Crystal	Symmetry	System	experiment	Functional	Theoretical E_gap [eV]
Cd3ZnSe4	Cm	(010) surface, 8.4 Å film	-	HSE06@PBE	2.5
strontium zinc tungstate	P21/c	-	-	PBE0@PBE	5.7
RuIrCo3	I4mm	-	-	r²SCAN	0.0
YTaO4	I-4m2	(100) surface, 6.0 Å film	YTaO4 (phase not stated): optical gap 5.1 eV (undoped, absorption and luminescence spectra)	HSE	3.0
SiGe	Pnma	-	Si0.5Ge0.5 (alloy, amorphous): optical gap 1.43 eV (film, hydrogenated a-Si,Ge:H, about 50 at.% Ge, magnetron sputtered, Tauc plot)	rev-vdW-DF2	0.3
Au3Cu	Pm-3m	-	band gap 0 eV (ordered L1_2, metallic, no gap)	WC	0.0
rutile MgF2	P42/mnm	(001) surface, 4.6 Å film	bulk MgF2 (P42/mnm): band gap 12.0 eV	HSE06@PBE	7.8
Ge2TeSe	Pmc21	two-dimensional crystal, 1L	-	PBE0@PBE	1.8